First-principles data

crystal; system; theory; remark; result
amorphous InGaZnO4 capped with amorphous SiO2; "Zn atom (bonded to 4 O at 1.92 to 2.08 Å; 4.5 Å from the defect's centre; 1.4 Å into the amorphous SiO2 from the interface) at an O vacancy with added N (charge +5; 2.1 Å into the amorphous InGaZnO4 from the interface) in a stack"; HSE06; "one small model of the interface; includes a wider rearrangement of the stack; an unsure alignment; atoms move off their sites; the passivant doesn't stay bonded at the defect"; Zn IAO charge (ground state) 1.55 e
SiH3Cl(ads) → SiH2Cl(ads) + H(ads) on Si-terminated TaSi2(10-12), CH3-precovered at 7.9 nm⁻²; 1.53 nm² cell; harmonic transition-state theory on RPBE//rev-vdW-DF2; "the layer has a lower arrangement that the search missed; the surface itself rearranges; any barrier to entering the layer is left out"; log10 of the unblocked reaction probability per gas-surface encounter at 300 °C (no blocking by the layer) -12.6
gas-phase electron-impact dissociative ionization e + LaCl2(NiPr2) → LaCl(NiPr2)⁺ + Cl + 2e; -; ωB97M-V//ωB97X-D3(BJ); not checked against measurements; thermochemical threshold at 0 K 10.26 eV
monoclinic hafnium dioxide; Nb incorporated on the Hf sublattice complexed with Lu incorporated on the Hf sublattice, charge -1, spin 1/2, about C1 symmetry, nucleus: Hf with 7 O at 2.06 to 2.25 Å, 3.44 Å from the atom with the most spin; DD-PBE0 on HSE06 geometries; -; integrated spin magnetization in the atom's Voronoi volume 0.004 electrons
(101)-oriented alpha-cristobalite SiO2 with a silanol number of 4.9 OH/nm2 (all single silanols); "reaction O-GeH3* + H2O → O-GeH2(OH)* + H2 (co-reactant's ligand exchange; following O-H* + Ge2H6 → O-GeH3* + GeH4; the grafted Ge is bonded to one O of the surface; GeH3 = germyl), 1.63 nm² cell"; r2SCAN+rVV10; not checked against measurements; "adsorption energy E_ads of the reactant (negative = exothermic) -0.73 eV; E(separated products) − E(separated reactants) -0.62 eV; E(adsorbed products before desorption) − E(separated reactants) -0.70 eV; energy change on desorption of the product molecule (adsorbed → gas) 0.09 eV"
amorphous gallium-zinc oxide (1:1 Ga:Zn); "H atom (of a hydroxyl; nearest O at 0.984 and 1.69 Å; its O has Ga at 1.93 Å (which has 5 O), Zn at 2.04 Å (5 O)) at interstitial H (charge -1; as a hydroxyl; nearest metals Zn at 2.6 Å, Ga at 2.6 Å, Zn at 2.7 Å, Zn at 2.8 Å and Ga at 2.9 Å)"; LAK on r2SCAN geometries; "such values missed their lab check, which had only other elements; a learned potential made the glass; metals trap two of the electrons"; "²H quadrupolar coupling constant (C_Q) 0.227 MHz; EFG asymmetry parameter η 0.05"
reaction Ru(dmpd)2* → Ru(CH3C(CH)CHC(CH2)CH3)(dmpd)* + H* on Ru(0001) precovered with 7.5 O per nm²; 1.59 nm² cell, dmpd: 2,4-dimethylpentadienyl; harmonic transition-state theory on r2SCAN+rVV10//rev-vdW-DF2; "the same calculation in rev-vdW-DF2 missed its lab check on clean surfaces' barriers; any barrier to entering the layer is left out; may be too fast, as any rise to the separated fragments isn't counted"; log10 of the unblocked reaction probability per gas-surface encounter at 300 °C (no blocking by the layer) 0.0
amorphous Ga-Zn oxide (Ga:Zn = 1:2); "Zn atom (with a share of the trapped electrons; neighbours O at 1.98, 2.04 and 2.23 Å; nearest metal Zn at 2.34 Å; 4.12 Å from the defect) at interstitial H (charge -1; as a hydroxyl; nearest metals Zn at 2.2 Å, Zn at 2.4 Å, Zn at 2.4 Å, Zn at 2.4 Å and Zn at 2.7 Å)"; r2SCAN ΔSCF; "not checked against measurements; a learned potential made the glass; metals trap two of the electrons, and in HSE06 such forms are almost never as stable as charge +1; includes a lasting rearrangement of the glass; without the cell's charged background, about 0.2 eV higher per unit of positive charge"; Zn 2p chemical shift in binding energy, referenced to the average of all Zn sites in the defect-free film -0.46 eV